V-Ni compound VNi (space group P21/m), -1.6% uniaxial strain along [010]; r2SCAN+rVV10; average volume per atom 11 Å³ per atom
ScHf3N2S2 (space group P3m1); SevenNet-0 (machine-learned potential); average volume per atom 14 Å³ per atom
Pb4GeSn3 (space group P2); LDA; θ_D from elastic constants 164.9 K
Hf-Pd-Ag-Cd compound HfPdAgCd (space group F-43m); r²SCAN; average volume per atom 18 Å³ per atom
InAl2GaP3As (space group Amm2); AM05; average volume per atom 23 Å³ per atom
BiSb3S4TeSe (space group Cm); evGW0@r2SCAN; theoretical bandgap energy 0.9 eV
Sr3Zn3BiAs2H3 (space group R3), at 5 GPa; HSE; unit-cell edge length a 7.348 Å; unit-cell parameter c 14.11 Å; density 6.199 g/cm^3; mean nearest-neighbour distance 2.099 Å; shortest Sr–neighbor distance in the first coordination shell 2.455 Å; d_max from Sr to its first coordination shell 2.504 Å
Cs2CuAuBr6 (cesium copper gold bromide) (space group I4/mmm); HSE; average volume per atom 35 Å³ per atom
CdHg5Te6 (cadmium mercury telluride) (space group P3m1); GGA-PBEsol (remark: without LO-TO splitting); highest optical phonon frequency at Γ 148 cm-1
BiIn2SbTe6 (space group Pm), +1.5% biaxial strain in the (001) plane; rVV10; DOS within ~0.2 eV of E_F 0.164 states/eV per atom; energy relative to the unstrained structure 2.427 meV atom⁻¹; avg. in-plane stress (+ = tension) 0.749 GPa
L12 Ni3Sn, -0.8% uniaxial strain along [001]; HSE (remark: without LO-TO splitting); highest optical phonon frequency at Γ 260 cm-1
Ga2AlN2P (space group Imm2); MACE-MPA-0 (machine-learned potential); modulus of rigidity (Hill average) 56.32 GPa; modulus of elasticity (Hill average) 143.3 GPa; isotropic Poisson ratio (VRH) 0.272; Vickers hardness (empirical model) 8.504 GPa; v_L (polycrystal) 6.363 km/s; aggregate shear-wave velocity V_S 3.560 km/s